Computed values

Q: What does r2SCAN shifted to the HSE06 gap give for K2BiWO4(PO4) (#73)?
A: The energy at which direct absorption first reaches 1 per micrometre is 5.47 eV, the calculated offset of the absorption onset above the band gap is 0.13 eV, the energy at which direct absorption first reaches 10 per micrometre is 5.60 eV, the direct absorption coefficient at 589 nm is 0.00 per μm and the photovoltaic efficiency limit of a 0.5 μm film from direct optical transitions is 0.0 %.

Task: estimate the r2SCAN+rVV10 shifted to the HSE06 gap result for C12H18Cl4N2 (#2).
Answer: energy at which direct absorption first reaches 1 per micrometre 4.92 eV, calculated offset of the absorption onset above the band gap 0.00 eV, energy at which direct absorption first reaches 10 per micrometre 6.00 eV, direct absorption coefficient at 589 nm 0.00 per μm and photovoltaic efficiency limit of a 0.5 μm film from direct optical transitions 0.0 %

Task: estimate the r2SCAN shifted to the HSE06 gap result for weberite-type Ho3TaO7 (remark: 4f levels left out).
Answer: energy at which direct absorption first reaches 1 per micrometre 5.50 eV, calculated offset of the absorption onset above the band gap 0.39 eV, energy at which direct absorption first reaches 10 per micrometre 6.03 eV, direct absorption coefficient at 589 nm 0.00 per μm and photovoltaic efficiency limit of a 0.5 μm film from direct optical transitions 0.0 %

Task: estimate the r2SCAN shifted to the HSE06 gap result for TiSnO4 (#109).
Answer: energy at which direct absorption first reaches 1 per micrometre 4.12 eV, calculated offset of the absorption onset above the band gap 0.68 eV, energy at which direct absorption first reaches 10 per micrometre 4.65 eV, direct absorption coefficient at 589 nm 0.00 per μm and photovoltaic efficiency limit of a 0.5 μm film from direct optical transitions 0.0 %

Task: estimate the r2SCAN+rVV10 shifted to the HSE06 gap result for C15H16N2S (#2).
Answer: energy at which direct absorption first reaches 1 per micrometre 4.22 eV, calculated offset of the absorption onset above the band gap 0.16 eV, energy at which direct absorption first reaches 10 per micrometre 4.35 eV, direct absorption coefficient at 589 nm 0.00 per μm and photovoltaic efficiency limit of a 0.5 μm film from direct optical transitions 0.0 %

Q: What does r2SCAN+rVV10 shifted to the HSE06 gap give for C8H18N2S (#2)?
A: The energy at which direct absorption first reaches 1 per micrometre is 3.95 eV, the calculated offset of the absorption onset above the band gap is 0.06 eV, the energy at which direct absorption first reaches 10 per micrometre is 4.00 eV, the direct absorption coefficient at 589 nm is 0.00 per μm and the photovoltaic efficiency limit of a 0.5 μm film from direct optical transitions is 0.1 %.

Task: estimate the r2SCAN+U shifted to the HSE06 gap result for FeCrV2O8 (#12).
Answer: energy at which direct absorption first reaches 1 per micrometre 3.25 eV, calculated offset of the absorption onset above the band gap 0.23 eV, energy at which direct absorption first reaches 10 per micrometre 3.56 eV, direct absorption coefficient at 589 nm 0.00 per μm and photovoltaic efficiency limit of a 0.5 μm film from direct optical transitions 3.2 %

Q: What does r2SCAN shifted to the HSE06 gap give for YCu2ScO4 (#164)?
A: The energy at which direct absorption first reaches 1 per micrometre is 3.83 eV, the calculated offset of the absorption onset above the band gap is 0.09 eV, the energy at which direct absorption first reaches 10 per micrometre is 3.87 eV, the direct absorption coefficient at 589 nm is 0.00 per μm and the photovoltaic efficiency limit of a 0.5 μm film from direct optical transitions is 0.2 %.

Q: What does r2SCAN+U+rVV10 shifted to the HSE06 gap give for NH4Ti(C2O4)2·2H2O (#181)?
A: The energy at which direct absorption first reaches 1 per micrometre is 2.87 eV, the calculated offset of the absorption onset above the band gap is 0.04 eV, the energy at which direct absorption first reaches 10 per micrometre is 2.88 eV, the direct absorption coefficient at 589 nm is 0.00 per μm and the photovoltaic efficiency limit of a 0.5 μm film from direct optical transitions is 5.7 %.

Q: What does r2SCAN shifted to the HSE06 gap give for Na2YbWO4(PO4) (Ibca)?
A: The energy at which direct absorption first reaches 1 per micrometre is 5.02 eV, the calculated offset of the absorption onset above the band gap is 0.02 eV, the energy at which direct absorption first reaches 10 per micrometre is 9.49 eV, the direct absorption coefficient at 589 nm is 0.00 per μm and the photovoltaic efficiency limit of a 0.5 μm film from direct optical transitions is 0.0 %.

Q: What does r2SCAN+rVV10 shifted to the HSE06 gap give for KAgPu2Cl8 (#10)?
A: The energy at which direct absorption first reaches 1 per micrometre is 3.88 eV, the calculated offset of the absorption onset above the band gap is 0.41 eV, the energy at which direct absorption first reaches 10 per micrometre is 4.64 eV, the direct absorption coefficient at 589 nm is 0.00 per μm and the photovoltaic efficiency limit of a 0.5 μm film from direct optical transitions is 0.3 %.

Task: estimate the r2SCAN+rVV10 shifted to the HSE06 gap result for RbAg2Cl3 (#71).
Answer: energy at which direct absorption first reaches 1 per micrometre 4.04 eV, calculated offset of the absorption onset above the band gap 1.23 eV, energy at which direct absorption first reaches 10 per micrometre 4.94 eV, direct absorption coefficient at 589 nm 0.00 per μm and photovoltaic efficiency limit of a 0.5 μm film from direct optical transitions 0.1 %

Q: What does r2SCAN+U shifted to the HSE06 gap give for FeOF (#88)?
A: The energy at which direct absorption first reaches 1 per micrometre is 3.89 eV, the calculated offset of the absorption onset above the band gap is 0.23 eV, the energy at which direct absorption first reaches 10 per micrometre is 4.02 eV, the direct absorption coefficient at 589 nm is 0.00 per μm and the photovoltaic efficiency limit of a 0.5 μm film from direct optical transitions is 0.2 %.

Task: estimate the r2SCAN+rVV10 shifted to the HSE06 gap result for RbCuScCl6 (#5).
Answer: energy at which direct absorption first reaches 1 per micrometre 3.17 eV, calculated offset of the absorption onset above the band gap 0.29 eV, energy at which direct absorption first reaches 10 per micrometre 3.85 eV, direct absorption coefficient at 589 nm 0.00 per μm and photovoltaic efficiency limit of a 0.5 μm film from direct optical transitions 1.1 %

Task: estimate the r2SCAN+U shifted to the HSE06 gap result for InCr(BF4)F2 (#1).
Answer: energy at which direct absorption first reaches 1 per micrometre 3.81 eV, calculated offset of the absorption onset above the band gap 0.15 eV, energy at which direct absorption first reaches 10 per micrometre 3.98 eV, direct absorption coefficient at 589 nm 0.00 per μm and photovoltaic efficiency limit of a 0.5 μm film from direct optical transitions 0.2 %

Task: estimate the r2SCAN shifted to the HSE06 gap result for RbAg(NO3)2 (P21/c).
Answer: energy at which direct absorption first reaches 1 per micrometre 4.47 eV, calculated offset of the absorption onset above the band gap 0.14 eV, energy at which direct absorption first reaches 10 per micrometre 4.77 eV, direct absorption coefficient at 589 nm 0.00 per μm and photovoltaic efficiency limit of a 0.5 μm film from direct optical transitions 0.0 %

Task: estimate the r2SCAN+U shifted to the HSE06 gap result for Fe2P2O7 (C2/m).
Answer: energy at which direct absorption first reaches 1 per micrometre 3.95 eV, calculated offset of the absorption onset above the band gap 0.19 eV, energy at which direct absorption first reaches 10 per micrometre 6.32 eV, direct absorption coefficient at 589 nm 0.00 per μm and photovoltaic efficiency limit of a 0.5 μm film from direct optical transitions 0.1 %

Q: What does r2SCAN shifted to the HSE06 gap give for KBi3O4Cl2 (#38)?
A: The energy at which direct absorption first reaches 1 per micrometre is 3.82 eV, the calculated offset of the absorption onset above the band gap is 0.27 eV, the energy at which direct absorption first reaches 10 per micrometre is 4.67 eV, the direct absorption coefficient at 589 nm is 0.00 per μm and the photovoltaic efficiency limit of a 0.5 μm film from direct optical transitions is 0.2 %.

Q: What does r2SCAN+rVV10 shifted to the HSE06 gap give for C12H16Cd5Cl2N28O2 (P-1)?
A: The energy at which direct absorption first reaches 1 per micrometre is 4.69 eV, the calculated offset of the absorption onset above the band gap is 0.12 eV, the energy at which direct absorption first reaches 10 per micrometre is 5.75 eV, the direct absorption coefficient at 589 nm is 0.00 per μm and the photovoltaic efficiency limit of a 0.5 μm film from direct optical transitions is 0.0 %.

Task: estimate the r2SCAN+rVV10 shifted to the HSE06 gap result for C16H6Cu2N16 (P21/c).
Answer: energy at which direct absorption first reaches 1 per micrometre 3.08 eV, calculated offset of the absorption onset above the band gap 0.04 eV, energy at which direct absorption first reaches 10 per micrometre 3.09 eV, direct absorption coefficient at 589 nm 0.00 per μm and photovoltaic efficiency limit of a 0.5 μm film from direct optical transitions 3.4 %

Task: estimate the r2SCAN+U shifted to the HSE06 gap result for NaBaCe2(CO3)4F (P63/mmc).
Answer: energy at which direct absorption first reaches 1 per micrometre 6.43 eV, calculated offset of the absorption onset above the band gap 1.89 eV, energy at which direct absorption first reaches 10 per micrometre 7.87 eV, direct absorption coefficient at 589 nm 0.00 per μm and photovoltaic efficiency limit of a 0.5 μm film from direct optical transitions 0.0 %

Task: estimate the r2SCAN+U+rVV10 shifted to the HSE06 gap result for Tl3AgMn2Cl8 (P-3m1).
Answer: energy at which direct absorption first reaches 1 per micrometre 4.52 eV, calculated offset of the absorption onset above the band gap 0.32 eV, energy at which direct absorption first reaches 10 per micrometre 5.10 eV, direct absorption coefficient at 589 nm 0.00 per μm and photovoltaic efficiency limit of a 0.5 μm film from direct optical transitions 0.0 %

Q: What does r2SCAN+rVV10 shifted to the HSE06 gap give for C6H4CuN4O2 (P21/c)?
A: The energy at which direct absorption first reaches 1 per micrometre is 3.39 eV, the calculated offset of the absorption onset above the band gap is 0.18 eV, the energy at which direct absorption first reaches 10 per micrometre is 3.96 eV, the direct absorption coefficient at 589 nm is 0.00 per μm and the photovoltaic efficiency limit of a 0.5 μm film from direct optical transitions is 1.6 %.

Task: estimate the r2SCAN+rVV10 shifted to the HSE06 gap result for C7H13O8N (P1).
Answer: energy at which direct absorption first reaches 1 per micrometre 6.43 eV, calculated offset of the absorption onset above the band gap 0.02 eV, energy at which direct absorption first reaches 10 per micrometre 7.26 eV, direct absorption coefficient at 589 nm 0.00 per μm and photovoltaic efficiency limit of a 0.5 μm film from direct optical transitions 0.0 %

Q: What does r2SCAN shifted to the HSE06 gap give for Tl3AgBe2F8 (#164)?
A: The energy at which direct absorption first reaches 1 per micrometre is 5.27 eV, the calculated offset of the absorption onset above the band gap is 0.29 eV, the energy at which direct absorption first reaches 10 per micrometre is 5.56 eV, the direct absorption coefficient at 589 nm is 0.00 per μm and the photovoltaic efficiency limit of a 0.5 μm film from direct optical transitions is 0.0 %.

Task: estimate the r2SCAN+U shifted to the HSE06 gap result for TlFeMo2O8 (#62).
Answer: energy at which direct absorption first reaches 1 per micrometre 3.73 eV, calculated offset of the absorption onset above the band gap 0.04 eV, energy at which direct absorption first reaches 10 per micrometre 4.08 eV, direct absorption coefficient at 589 nm 0.00 per μm and photovoltaic efficiency limit of a 0.5 μm film from direct optical transitions 0.5 %

Q: What does r2SCAN+U shifted to the HSE06 gap give for RbUGeO5 (#15)?
A: The energy at which direct absorption first reaches 1 per micrometre is 5.08 eV, the calculated offset of the absorption onset above the band gap is 1.22 eV, the energy at which direct absorption first reaches 10 per micrometre is 5.38 eV, the direct absorption coefficient at 589 nm is 0.00 per μm and the photovoltaic efficiency limit of a 0.5 μm film from direct optical transitions is 0.0 %.

Task: estimate the r2SCAN+rVV10 shifted to the HSE06 gap result for LaNpCl6 (#174).
Answer: energy at which direct absorption first reaches 1 per micrometre 3.92 eV, calculated offset of the absorption onset above the band gap 0.02 eV, energy at which direct absorption first reaches 10 per micrometre 6.38 eV, direct absorption coefficient at 589 nm 0.00 per μm and photovoltaic efficiency limit of a 0.5 μm film from direct optical transitions 0.0 %

Q: What does r2SCAN+rVV10 shifted to the HSE06 gap give for C7H8BrNO (#2)?
A: The energy at which direct absorption first reaches 1 per micrometre is 4.40 eV, the calculated offset of the absorption onset above the band gap is 0.05 eV, the energy at which direct absorption first reaches 10 per micrometre is 4.47 eV, the direct absorption coefficient at 589 nm is 0.00 per μm and the photovoltaic efficiency limit of a 0.5 μm film from direct optical transitions is 0.0 %.

Task: estimate the r2SCAN+rVV10 shifted to the HSE06 gap result for Tl5Br2F3 (#12).
Answer: energy at which direct absorption first reaches 1 per micrometre 3.47 eV, calculated offset of the absorption onset above the band gap 0.38 eV, energy at which direct absorption first reaches 10 per micrometre 3.58 eV, direct absorption coefficient at 589 nm 0.00 per μm and photovoltaic efficiency limit of a 0.5 μm film from direct optical transitions 1.5 %

Task: estimate the r2SCAN+rVV10 shifted to the HSE06 gap result for CaGa2I6 (#146).
Answer: energy at which direct absorption first reaches 1 per micrometre 3.44 eV, calculated offset of the absorption onset above the band gap 0.12 eV, energy at which direct absorption first reaches 10 per micrometre 3.46 eV, direct absorption coefficient at 589 nm 0.00 per μm and photovoltaic efficiency limit of a 0.5 μm film from direct optical transitions 1.5 %

Task: estimate the r2SCAN shifted to the HSE06 gap result for Rb4Nb2Si8O23 (#2).
Answer: energy at which direct absorption first reaches 1 per micrometre 5.80 eV, calculated offset of the absorption onset above the band gap 0.08 eV, energy at which direct absorption first reaches 10 per micrometre 6.07 eV, direct absorption coefficient at 589 nm 0.00 per μm and photovoltaic efficiency limit of a 0.5 μm film from direct optical transitions 0.0 %